Formula, Symmetry, Method, Result
Mg4PdSn2, "Cmmm, no. 65", DFT (r2SCAN), unscreened Drude plasma frequency ħω_p 5.48 eV; unscreened plasma energy (minimum over polarisation directions) 4.87 eV; lowest plasmon energy 12.87 eV; plasmonic quality factor −ε1/ε2 at 633 nm 0.17; solar absorptance at zero transmittance 35 %; light transmittance τv of a 10 nm layer 24 %
InPdZn, "Cmcm, no. 63", DFT (r2SCAN), unscreened Drude plasma frequency ħω_p 6.30 eV; unscreened plasma energy (minimum over polarisation directions) 5.09 eV; lowest plasmon energy 12.33 eV; plasmonic quality factor −ε1/ε2 at 633 nm 0.29; solar absorptance at zero transmittance 32 %; light transmittance τv of a 10 nm layer 25 %
Al4Au3InY2, "P-4m2, no. 115", DFT (r2SCAN), unscreened Drude plasma frequency ħω_p 5.04 eV; unscreened plasma energy (minimum over polarisation directions) 3.68 eV; lowest plasmon energy 13.61 eV; solar absorptance at zero transmittance 42 %; light transmittance τv of a 10 nm layer 26 %; hyperbolic bandwidth 0.00 eV
CCrGaTi, "P-6m2, no. 187", DFT (r2SCAN), unscreened Drude plasma frequency ħω_p 3.07 eV; unscreened plasma energy (minimum over polarisation directions) 1.65 eV; lowest plasmon energy 13.88 eV; solar absorptance at zero transmittance 47 %; light transmittance τv of a 10 nm layer 22 %; hyperbolic bandwidth 0.12 eV
CaLaS4Sr2, "P2/m, no. 10", r2SCAN+rVV10, unscreened Drude plasma frequency ħω_p 3.27 eV; unscreened plasma energy (minimum over polarisation directions) 3.05 eV; lowest plasmon energy 1.45 eV; transparency window width above the plasmon energy 0.31 eV; solar absorptance at zero transmittance 70 %; light transmittance τv of a 10 nm layer 93 %
Al9PdSr, "P63/mmc, no. 194", DFT (r2SCAN), unscreened Drude plasma frequency ħω_p 4.37 eV; unscreened plasma energy (minimum over polarisation directions) 4.18 eV; lowest plasmon energy 14.54 eV; plasmonic quality factor −ε1/ε2 at 633 nm 0.40; solar absorptance at zero transmittance 30 %; light transmittance τv of a 10 nm layer 12 %
Sr2PtAg3, Cm, DFT (r2SCAN), unscreened Drude plasma frequency ħω_p 3.78 eV; unscreened plasma energy (minimum over polarisation directions) 3.41 eV; lowest plasmon energy 7.12 eV; plasmonic quality factor −ε1/ε2 at 633 nm 0.16; solar absorptance at zero transmittance 45 %; light transmittance τv of a 10 nm layer 34 %
Pd4RhSb3Sr2, "P-4m2, no. 115", DFT (r2SCAN), unscreened Drude plasma frequency ħω_p 3.75 eV; unscreened plasma energy (minimum over polarisation directions) 2.19 eV; lowest plasmon energy 13.03 eV; plasmonic quality factor −ε1/ε2 at 633 nm 0.64; solar absorptance at zero transmittance 42 %; light transmittance τv of a 10 nm layer 45 %